{"compound": "Al3Ga5As7Sb", "space_group": "Pm", "method": "PBEsol", "enthalpy of formation [eV/atom]": -0.3}
{"compound": "post-perovskite NaZnF3", "space_group": "Cmcm", "system": "neutral H interstitial, 30-atom cell", "method": "r2SCAN", "theoretical largest energy gap near the Fermi level [eV]": 4.537, "theoretical HOMO-LUMO gap [eV]": 0.000}
{"compound": "WMo2O6", "space_group": "P42/mnm", "system": "(100) surface, 4.9 Å film", "method": "r2SCAN", "density of states within about 0.2 eV of the Fermi energy [states/eV per atom]": 0.528}
{"compound": "Mg4ZnSSe4", "space_group": "P1", "method": "AK13", "CBM effective mass [m_0]": 0.40}
{"compound": "Na2CN2", "space_group": "C2/m", "system": "(100) face, 7.1 Å film", "method": "sX-LDA", "remark": "doubtful: it includes the strain energy of another functional's geometry", "specific surface energy [J m⁻²]": 0.7}
{"compound": "zinc-blende GeC", "space_group": "F-43m", "method": "LDA", "Debye characteristic temperature from elastic data [K]": 727.1}
{"compound": "PtPdTeSe3", "space_group": "Pc", "method": "r2SCAN", "density of states within about 0.4 eV of the Fermi energy [states/eV per atom]": 0.275}
{"compound": "CrNiGe", "space_group": "Cmcm", "system": "neutral Ni_Cr, 24-atom cell", "method": "PBEsol", "density of states within about 0.4 eV of the Fermi energy [states/eV per atom]": 0.615, "spin polarisation in the vicinity of the Fermi level [%]": -5.10, "net spin magnetic moment per cell [μ_B]": 4.097, "largest local spin magnetic moment μ_spin [μ_B]": 2.492}
{"compound": "F6FeFr2K", "space_group": "Fm-3m", "system": "rubidium substitutional on potassium, 1 in every 4 substituted", "method": "PBEsol", "a [angstrom]": 9.121, "mean dopant–neighbour distance over the 6 closest atoms [angstrom]": 2.627, "relative change in mean atomic volume [%]": 1.258}
{"compound": "TiIrSi", "space_group": "P31m", "system": "neutral V_Ti, 27-atom cell", "method": "BEEF-vdW", "remark": "doubtful: the average over energy may be far from the value at the Fermi level itself, and can even change the other way", "density of states within about 0.4 eV of the Fermi energy [states/eV per atom]": 0.601}
{"compound": "Zn3HgSe2Te2", "space_group": "Cm", "method": "Stillinger-Weber (force field)", "aggregate shear-wave velocity VS [km s⁻¹]": 1.994, "Debye characteristic temperature from elastic data [K]": 222.2}
{"compound": "NaCoF3", "space_group": "Cmcm", "system": "(110) surface, 11.4 Å film", "method": "MACE-MPA-0 (machine-learned potential)", "specific surface energy [J m⁻²]": 0.6}
{"compound": "TiCo", "space_group": "Pnma", "system": "(010) face, 6.1 Å film", "method": "PBEsol", "specific surface energy [J m⁻²]": 2.6}
{"compound": "WMn4Ru", "space_group": "F-43m", "system": "Ti_W, 1 in 4", "method": "r2SCAN", "a [angstrom]": 6.574, "mean dopant–neighbour distance over the 16 closest atoms [angstrom]": 2.767, "relative change in mean atomic volume [%]": 0.183}
{"compound": "HfMnO4", "space_group": "P2/c", "system": "neutral V_Mn, 24-atom cell", "method": "r2SCAN", "remark": "not the ground state; doubtful", "net spin magnetic moment per cell [μ_B]": 5, "largest local spin magnetic moment μ_spin [μ_B]": 2.484}
{"compound": "NiV2Se4", "system": "film with its surfaces parallel to the (010) planes, about 8 Å thick, with Te for the outermost Se", "method": "optPBE-vdW", "net magnetization [μB per atom]": 0.2}
{"compound": "Ba2ScSnO6", "space_group": "Fm-3m", "system": "neutral H_i, 30-atom cell, from the pure elements", "method": "mBEEF", "remark": "doubtful: it includes the strain energy of another functional's geometry", "formation energy E_f [eV]": -1.7}
{"compound": "Ti2Sn", "space_group": "I4/mmm", "system": "(001) face, 13.5 Å film", "method": "BEEF-vdW", "specific surface energy [J m⁻²]": 2.7}
{"compound": "Ti3Pd2Al2", "space_group": "R-3m", "system": "neutral C_i, 28-atom cell", "method": "PBEsol", "density of states within about 0.4 eV of the Fermi energy [states/eV per atom]": 0.853, "spin polarisation in the vicinity of the Fermi level [%]": 1.82, "net spin magnetic moment per cell [μ_B]": 7.773, "largest local spin magnetic moment μ_spin [μ_B]": 0.735}
{"compound": "Ti6ZnBi", "space_group": "P-6m2", "system": "Ag_Bi, 1 in 6", "method": "r²SCAN+SOC", "remark": "doubtful: the average over energy may be far from the value at the Fermi level itself, and can even change the other way", "density of states within about 0.4 eV of the Fermi energy [states/eV per atom]": 1.087}
{"compound": "NiCuAl3", "space_group": "R3m", "system": "neutral Cu_Ni, 35-atom cell", "method": "r2SCAN", "density of states within about 0.4 eV of the Fermi energy [states/eV per atom]": 0.333}
{"compound": "NbRuRhAl", "space_group": "P4mm", "system": "(110) face, 6.3 Å film", "method": "r²SCAN+SOC", "work function [eV]": 4.5}
{"compound": "CaLaS2", "space_group": "P4/mmm", "method": "SevenNet-l3i5 (machine-learned potential)", "enthalpy of formation [eV/atom]": -2.1}
{"compound": "V2ZnHg3Ga2", "space_group": "Fmmm", "method": "r2SCAN", "volume per atom [Å³ per atom]": 17}
{"compound": "ScPbIO6", "space_group": "P312", "method": "PBEsol", "CBM effective mass [m_0]": 0.68}
{"compound": "BaV2F6", "space_group": "P-31m", "system": "(11-20) face, 5.5 Å film", "method": "PBEsol", "remark": "not the ground state", "electron affinity (EA) [eV]": 2.6}
{"compound": "Cu2C3S3", "space_group": "P-1", "method": "PBEsol", "remark": "doubtful: the average over energy may be far from the value at the Fermi level itself, and can even change the other way", "density of states within about 0.4 eV of the Fermi energy [states/eV per atom]": 0.212}
{"compound": "SiGe", "space_group": "Pmmn", "method": "HSE06", "theoretical largest energy gap near the Fermi level [eV]": 0.714, "theoretical HOMO-LUMO gap [eV]": 0.714, "experimental value": "Si0.5Ge0.5 (alloy, amorphous): optical gap 1.45 eV (film, hydrogenated a-Si,Ge:H, about 50 at.% Ge, glow discharge, Tauc plot)"}
{"compound": "KCr5S8", "space_group": "C2/m", "system": "neutral K_i, 28-atom cell, from the pure elements", "method": "PBEsol", "remark": "not the ground state", "formation energy E_f [eV]": 0.3}
{"compound": "Ca2Sn4BiSb3", "space_group": "Pm", "method": "PBEsol", "remark": "doubtful", "density of states within about 0.4 eV of the Fermi energy [states/eV per atom]": 0.456}
{"compound": "WCu4Al3", "space_group": "P4/mmm", "system": "(110) surface, 3.9 Å film", "method": "HSEsol", "density of states within about 0.2 eV of the Fermi energy [states/eV per atom]": 0.297}
{"compound": "L12 TaRh3", "space_group": "Pm-3m", "system": "Pb_Ta, 1 in 8", "method": "HSE06", "density of states within about 0.4 eV of the Fermi energy [states/eV per atom]": 0.389}